Computed values

Crystal  Space group  System  Functional  Remark  Result
quartz (SiO$_2$)  P3$_2$21, no. 154  Sn$_\text{Si}$–C$_\text{O}$ pair, charge +1, spin 1/2, about C1 symmetry, nucleus: O with 1 C at 1.36 Å and 1 Si at 1.68 Å, 1.36 Å from the atom with the most spin  DFT-HSE06  this charge is never the stable one  isotropic hyperfine parameter a for ¹⁷O -8.76 MHz; b(¹⁷O) in A∥ = a + 2b -18.8 MHz; ¹⁷O quadrupole coupling constant -9.93 MHz; asymmetry parameter of the electric-field-gradient (EFG) tensor 0.27; atomic spin population (Voronoi partitioning) 0.102 electrons; integrated s spin density inside the atomic PAW sphere 0.001 electrons
m-HfO$_2$  -  As$_\text{O}$, charge +2, spin 1/2, on the O site with 3 Hf at a mean 2.08 Å, about C1 symmetry, nucleus: O with 3 Hf at 2.09 to 2.21 Å and 1 As at 2.25 Å, 2.25 Å from the atom with the most spin  DFT-HSE06  this charge is never the stable one  isotropic hyperfine parameter a for ¹⁷O -21.2 MHz; b(¹⁷O) in A∥ = a + 2b -9.20 MHz; ¹⁷O quadrupole coupling constant 2.33 MHz; asymmetry parameter of the electric-field-gradient (EFG) tensor 0.85; atomic spin population (Voronoi partitioning) 0.057 electrons; integrated s spin density inside the atomic PAW sphere 0.003 electrons
alpha-Al2O3  R-3c  vacancy of Al, charge +3, spin 2, about C1 symmetry, nucleus: O with 4 Al at 1.87 to 1.99 Å, 2.31 Å from the atom with the most spin  PBEsol on HSE06 geometries  a lower, rearranged state exists; the state is in doubt; the ground state is unsure  isotropic hyperfine parameter a for ¹⁷O -4.51 MHz; b(¹⁷O) in A∥ = a + 2b -6.35 MHz; ¹⁷O quadrupole coupling constant 2.99 MHz; atomic spin population (Voronoi partitioning) 0.155 electrons